[scalar-relativistic Hartree-Fock] Ne + Sc system (two neutral atoms in free space), lowest electronic state found, relative to the separate atoms (remark: not checked against measurements): potential energy of interaction with the atoms 0.9 Å apart = 71.68 eV, potential energy of interaction with the atoms 1 Å apart = 49.63 eV, potential energy of interaction with the atoms 1.1 Å apart = 34.18 eV, potential energy of interaction with the atoms 1.2 Å apart = 23.04 eV, potential energy of interaction with the atoms 1.3 Å apart = 15.24 eV, potential energy of interaction with the atoms 1.4 Å apart = 9.983 eV
[scalar-relativistic Hartree-Fock] Ga + Y system (two neutral atoms in free space), lowest electronic state found, relative to the separate atoms (remark: not checked against measurements): potential energy of interaction with the atoms 1.3 Å apart = 44.28 eV, potential energy of interaction with the atoms 1.4 Å apart = 30.56 eV, potential energy of interaction with the atoms 1.5 Å apart = 21.36 eV, potential energy of interaction with the atoms 1.6 Å apart = 15.09 eV, potential energy of interaction with the atoms 1.8 Å apart = 7.496 eV, potential energy of interaction with the atoms 2 Å apart = 3.485 eV